YSc2Au2 in P4/mbm was studied in r²SCAN, where its reflectance (λ = 450 nm) equals 45 %, its reflectance (λ = 550 nm) equals 58 %, its reflectance (λ = 633 nm) equals 61 % and its reflectance (λ = 650 nm) equals 62 %. Ag2Mo3Te3O16 in C2, #5 was studied in r2SCAN shifted to the HSE06 gap, where its lowest photon energy with direct absorption coefficient α_dir ≥ 1 μm⁻¹ equals 3.47 eV, its computed absorption onset relative to the band gap equals 0.17 eV, its lowest photon energy with direct absorption coefficient α_dir ≥ 10 μm⁻¹ equals 3.65 eV, its α_dir(589 nm) equals 0.00 per μm and its maximum theoretical PV efficiency for a 0.5-micrometer-thick absorber (direct absorption only) equals 1.4 %. Ba2LaRh9 in R-3m, #166 was studied in r²SCAN, where its G equals 36.6 GPa, its elastic modulus equals 100 GPa, its transverse contraction ratio equals 0.37, its ρ_calc equals 9.82 g/cc, its bulk modulus equals 124 GPa and its A^U equals 1.0. Within r2SCAN+rVV10, Pd(NO3)2 in P2_1/c, #14 is found to have a G of 14.8 GPa, an elastic modulus of 38.7 GPa, a transverse contraction ratio of 0.31, a ρ_calc of 3.63 g/cc, a bulk modulus of 26.8 GPa and an A^U of 2.8. low-BaSi2O5 was studied in r²SCAN, where its G equals 11.7 GPa, its elastic modulus equals 31.9 GPa, its transverse contraction ratio equals 0.36, its ρ_calc equals 3.59 g/cc, its bulk modulus equals 37.3 GPa and its A^U equals 21. Measurements on it find a density of 3.73 g/cm³ (given as specific gravity). Ba3Cu2O5 in Immm, #71 was studied in r²SCAN, where its maximum sphere-projected spin moment equals 0.44 μ_B. Within r2SCAN+rVV10, CsAg2I2Cl in Cmcm, #63 is found to have a ΔH_f of -0.91 eV per atom. Within r2SCAN+U, LiGaCr4O8 in F-43m is found to have an E(VB) − E(VB−1) in the spin channel of the valence-band maximum of 0.00 eV.